HISS predicts that an O vacancy with added F near the interface of SiO₂ on Si₀.₇₅Ge₀.₂₅(001) strained to Si (in the amorphous SiO₂, 5.6 Å away from interface 1) (remark: one site in one model; one charge is only metastable; the same calculation in HSE06 missed its lab check) has a thermodynamic charge transition level ε(0/-1) referenced to the Si₀.₇₅Ge₀.₂₅ valence band maximum of 1.35 eV.